Simulation summary

compound, system, functional, shortest bond length O-Ti [Å], longest bond length O-Ti [Å], bond length O-Zr (to the adsorbate) [Å]
clean anatase TiO2(101) surface, "surface O atom (bonded to 2 Ti, and to Zr of the adsorbate; level with the adsorbate-free surface's top heavy atom; one of 2 alike) beside intact adsorbed ZrCl4, coverage = 0.86/nm2", r2SCAN+rVV10, 1.92, 2.01, 2.09